Calculated properties

[binary-encounter-Bethe (BEB) theory on Hartree-Fock orbitals with an ωB97M-V threshold] gaseous TeBr(NH2), name: amidobromotellurium (remark: not checked against measurements): peak total electron-impact ionization cross section = 11.5 Å², electron energy at the peak of the ionization cross section = 61 eV
[binary-encounter-Bethe (BEB) theory on Hartree-Fock orbitals with an ωB97M-V threshold] gaseous MoO2(NMe2)2, name: bis(dimethylamido)dioxomolybdenum (remark: not checked against measurements; Hartree-Fock's electronic state may differ from DFT's): peak total electron-impact ionization cross section = 21.0 Å², electron energy at the peak of the ionization cross section = 84 eV
[binary-encounter-Bethe (BEB) theory on Hartree-Fock orbitals with an ωB97M-V threshold] gaseous RhCp(N2), name: (cyclopentadienyl)(dinitrogen)rhodium (remark: not checked against measurements; Hartree-Fock's electronic state may differ from DFT's; a ground state's spin is unsure): peak total electron-impact ionization cross section = 19.3 Å², electron energy at the peak of the ionization cross section = 77 eV
[binary-encounter-Bethe (BEB) theory on Hartree-Fock orbitals with an ωB97M-V threshold] gaseous NH3, name: ammonia (remark: not checked against measurements): peak total electron-impact ionization cross section = 3.08 Å², electron energy at the peak of the ionization cross section = 80 eV
[binary-encounter-Bethe (BEB) theory on Hartree-Fock orbitals with an ωB97M-V threshold] gaseous SiOBr, name: bromooxosilicon (remark: not checked against measurements): peak total electron-impact ionization cross section = 7.73 Å², electron energy at the peak of the ionization cross section = 72 eV
[binary-encounter-Bethe (BEB) theory on Hartree-Fock orbitals with an ωB97M-V threshold] gaseous Al(iPr)3, name: triisopropylaluminium (remark: not checked against measurements): peak total electron-impact ionization cross section = 28.1 Å², electron energy at the peak of the ionization cross section = 72 eV
[binary-encounter-Bethe (BEB) theory on Hartree-Fock orbitals with an ωB97M-V threshold] gaseous Mo(CNMe), name: (methyl isocyanide)molybdenum (remark: not checked against measurements; Hartree-Fock's electronic state may differ from DFT's; a ground state's spin is unsure): peak total electron-impact ionization cross section = 12.8 Å², electron energy at the peak of the ionization cross section = 68 eV
[binary-encounter-Bethe (BEB) theory on Hartree-Fock orbitals with an ωB97M-V threshold] gaseous ZrCl3(OtBu), name: (tert-butoxo)trichlorozirconium (remark: not checked against measurements; Hartree-Fock's electronic state may differ from DFT's): peak total electron-impact ionization cross section = 24.2 Å², electron energy at the peak of the ionization cross section = 76 eV
[binary-encounter-Bethe (BEB) theory on Hartree-Fock orbitals with an ωB97M-V threshold] gaseous Rh(acac)(cod), name: (acetylacetonato)(1,5-cyclooctadiene)rhodium (remark: not checked against measurements; Hartree-Fock's electronic state may differ from DFT's): peak total electron-impact ionization cross section = 38.9 Å², electron energy at the peak of the ionization cross section = 78 eV
[binary-encounter-Bethe (BEB) theory on Hartree-Fock orbitals with an ωB97M-V threshold] gaseous RuF2(CO), name: carbonyldifluororuthenium (remark: not checked against measurements; Hartree-Fock's electronic state may differ from DFT's): peak total electron-impact ionization cross section = 8.64 Å², electron energy at the peak of the ionization cross section = 108 eV
[binary-encounter-Bethe (BEB) theory on Hartree-Fock orbitals with an ωB97M-V threshold] gaseous ScCl3(CO), name: carbonyltrichloroscandium (remark: not checked against measurements; Hartree-Fock's electronic state may differ from DFT's): peak total electron-impact ionization cross section = 14.5 Å², electron energy at the peak of the ionization cross section = 75 eV
[binary-encounter-Bethe (BEB) theory on Hartree-Fock orbitals with an ωB97M-V threshold] gaseous RhBr2, name: rhodium dibromide (remark: not checked against measurements; Hartree-Fock's electronic state may differ from DFT's): peak total electron-impact ionization cross section = 12.3 Å², electron energy at the peak of the ionization cross section = 66 eV
[binary-encounter-Bethe (BEB) theory on Hartree-Fock orbitals with an ωB97M-V threshold] gaseous SeF6, name: selenium hexafluoride (remark: not checked against measurements; its ionization threshold is unsure): peak total electron-impact ionization cross section = 8.15 Å², electron energy at the peak of the ionization cross section = 128 eV
[binary-encounter-Bethe (BEB) theory on Hartree-Fock orbitals with an ωB97M-V threshold] gaseous BHEt2, name: diethylborane (remark: not checked against measurements): peak total electron-impact ionization cross section = 13.4 Å², electron energy at the peak of the ionization cross section = 74 eV
[binary-encounter-Bethe (BEB) theory on Hartree-Fock orbitals with an ωB97M-V threshold] gaseous La(NH2), name: amidolanthanum (remark: not checked against measurements; its ionization threshold is unsure; Hartree-Fock's electronic state may differ from DFT's): peak total electron-impact ionization cross section = 11.1 Å², electron energy at the peak of the ionization cross section = 42 eV
[binary-encounter-Bethe (BEB) theory on Hartree-Fock orbitals with an ωB97M-V threshold] gaseous SeH(OtBu), name: (tert-butoxo)hydridoselenium (remark: not checked against measurements): peak total electron-impact ionization cross section = 16.0 Å², electron energy at the peak of the ionization cross section = 75 eV
[binary-encounter-Bethe (BEB) theory on Hartree-Fock orbitals with an ωB97M-V threshold] gaseous RhCp(CO)(PF3), name: carbonyl(cyclopentadienyl)(trifluorophosphine)rhodium (remark: not checked against measurements; Hartree-Fock's electronic state may differ from DFT's): peak total electron-impact ionization cross section = 22.3 Å², electron energy at the peak of the ionization cross section = 89 eV
[binary-encounter-Bethe (BEB) theory on Hartree-Fock orbitals with an ωB97M-V threshold] gaseous B(tBu)Cl2, name: (tert-butyl)dichloroborane (remark: not checked against measurements): peak total electron-impact ionization cross section = 18.0 Å², electron energy at the peak of the ionization cross section = 74 eV
[binary-encounter-Bethe (BEB) theory on Hartree-Fock orbitals with an ωB97M-V threshold] gaseous AlMe(acac), name: (acetylacetonato)(methyl)aluminium (remark: not checked against measurements): peak total electron-impact ionization cross section = 19.5 Å², electron energy at the peak of the ionization cross section = 76 eV
[binary-encounter-Bethe (BEB) theory on Hartree-Fock orbitals with an ωB97M-V threshold] gaseous TaO(OH)3, name: trihydroxooxotantalum (remark: not checked against measurements; Hartree-Fock's electronic state may differ from DFT's): peak total electron-impact ionization cross section = 10.3 Å², electron energy at the peak of the ionization cross section = 96 eV
[binary-encounter-Bethe (BEB) theory on Hartree-Fock orbitals with an ωB97M-V threshold] gaseous ZrO(OH), name: hydroxooxozirconium (remark: not checked against measurements; Hartree-Fock's electronic state may differ from DFT's): peak total electron-impact ionization cross section = 7.87 Å², electron energy at the peak of the ionization cross section = 78 eV
[binary-encounter-Bethe (BEB) theory on Hartree-Fock orbitals with an ωB97M-V threshold] gaseous Mo(NtBu)(NMe2)2, name: (tert-butylimido)bis(dimethylamido)molybdenum (remark: not checked against measurements; Hartree-Fock's electronic state may differ from DFT's; a ground state's spin is unsure): peak total electron-impact ionization cross section = 33.9 Å², electron energy at the peak of the ionization cross section = 74 eV
[binary-encounter-Bethe (BEB) theory on Hartree-Fock orbitals with an ωB97M-V threshold] gaseous V(O)H2, name: dihydridooxovanadium (remark: not checked against measurements; its ionization threshold is unsure; Hartree-Fock's electronic state may differ from DFT's): peak total electron-impact ionization cross section = 6.04 Å², electron energy at the peak of the ionization cross section = 77 eV
[binary-encounter-Bethe (BEB) theory on Hartree-Fock orbitals with an ωB97M-V threshold] gaseous Si(NMe2)(OMe)2, name: (dimethylamido)dimethoxosilicon (remark: not checked against measurements): peak total electron-impact ionization cross section = 18.7 Å², electron energy at the peak of the ionization cross section = 80 eV
[binary-encounter-Bethe (BEB) theory on Hartree-Fock orbitals with an ωB97M-V threshold] gaseous HfH(NMe2), name: (dimethylamido)hydridohafnium (remark: not checked against measurements; Hartree-Fock's electronic state may differ from DFT's; the spin-orbit correction may lower a closed shell slightly too much): peak total electron-impact ionization cross section = 13.8 Å², electron energy at the peak of the ionization cross section = 64 eV
[binary-encounter-Bethe (BEB) theory on Hartree-Fock orbitals with an ωB97M-V threshold] gaseous NbO(OH)3, name: trihydroxooxoniobium (remark: not checked against measurements; Hartree-Fock's electronic state may differ from DFT's): peak total electron-impact ionization cross section = 10.5 Å², electron energy at the peak of the ionization cross section = 96 eV
[binary-encounter-Bethe (BEB) theory on Hartree-Fock orbitals with an ωB97M-V threshold] gaseous RuH(PF3)2, name: hydridobis(trifluorophosphine)ruthenium (remark: not checked against measurements; Hartree-Fock's electronic state may differ from DFT's): peak total electron-impact ionization cross section = 15.4 Å², electron energy at the peak of the ionization cross section = 102 eV
[binary-encounter-Bethe (BEB) theory on Hartree-Fock orbitals with an ωB97M-V threshold] gaseous SiI, name: iodosilylidyne radical (remark: not checked against measurements): peak total electron-impact ionization cross section = 9.65 Å², electron energy at the peak of the ionization cross section = 50 eV
[binary-encounter-Bethe (BEB) theory on Hartree-Fock orbitals with an ωB97M-V threshold] gaseous PCl5, name: phosphorus pentachloride (remark: not checked against measurements): peak total electron-impact ionization cross section = 17.7 Å², electron energy at the peak of the ionization cross section = 72 eV
[binary-encounter-Bethe (BEB) theory on Hartree-Fock orbitals with an ωB97M-V threshold] gaseous FCN, name: cyanogen fluoride: peak total electron-impact ionization cross section = 3.87 Å²
[binary-encounter-Bethe (BEB) theory on Hartree-Fock orbitals with an ωB97M-V threshold] gaseous WCl5(OH2), name: aquapentachlorotungsten (remark: not checked against measurements; its ionization threshold is unsure; Hartree-Fock's electronic state may differ from DFT's): peak total electron-impact ionization cross section = 21.1 Å², electron energy at the peak of the ionization cross section = 74 eV
[binary-encounter-Bethe (BEB) theory on Hartree-Fock orbitals with an ωB97M-V threshold] gaseous [MgBr2]2, name: magnesium dibromide dimer (remark: not checked against measurements): peak total electron-impact ionization cross section = 20.2 Å², electron energy at the peak of the ionization cross section = 59 eV